Calculated properties

* Cl-terminated Si(100)-(2×1) (one Cl per dimer atom), etch step (*Si)2(*SiCl)SiCl + CF2(g) → (*Si)(*SiCl)SiCl-CF2-*Si (CF2 inserting into the Si-Si back bond), 1.18 nm² supercell: transition-state theory on HSE06-D3(BJ)//r2SCAN+rVV10 (remark: r2SCAN+rVV10 missed its lab check on barriers) log10 of the forward rate per vacant site (s⁻¹) from the gas at a reactant partial pressure of 1 Torr and 25 °C -8.6, log10 of the forward rate per vacant site (s⁻¹) from the gas at a reactant partial pressure of 1 Torr and 250 °C -4.7, log10 of the forward rate per vacant site (s⁻¹) from the gas at a reactant partial pressure of 1 Torr and 600 °C -2.4, base-10 logarithm of the first-order rate constant in s⁻¹ for reaction of the adsorbed reactant at 25 °C -0.2